Calculated properties

We ran r2SCAN ΔSCF on HSE06 geometries on an added Cu atom (bonded to 2 O at 1.82 to 1.87 Å and 1 H at 2.04 Å; 4.7 Å into the amorphous InGaZnO4 from the interface) at Cu on Ga's site with added H (charge -1; 3.7 Å into the amorphous InGaZnO4 from the interface) in a stack of amorphous SiO2 on amorphous InGaZnO4 (model 2) (remark: atoms' shifts narrowly missed their lab check; one small model of the interface; includes a wider rearrangement of the stack; a lower structure may be missing) and found that its difference of the Cu 2p binding energy from that of gaseous CuCl (the solid's counted from the valence band maximum of amorphous InGaZnO4, and the gas's from the vacuum level) is -9.28 eV.